monoclinic ordered CdS0.5Te0.5 (Cm, #8), +3% (010) biaxial strain
functional: GGA-PBEsol
mean atomic volume: 30.1 A^3/atom